First-principles data

[SCAN+rVV10] Rb2AgInI4 (P2/m): atomic volume = 41 Å^3/atom